Computed values

## tetragonal TiIr₂ (space group I4₁/amd)
r2SCAN results
theoretical density: 16.48 g/cm^3
energy relative to competing phases: 3 meV/atom
atomization energy per atom: 7.16 eV per atom
total density of states (TDOS) at EF: 0.62 per eV per atom

## MgMo2O7 (space group P21/c), interstitial Li
r2SCAN, against HSE06's band edges results
donor level below the CBM: 1.43 eV
trap depth of the deepest defect level, relative to the nearest band edge: 1.43 eV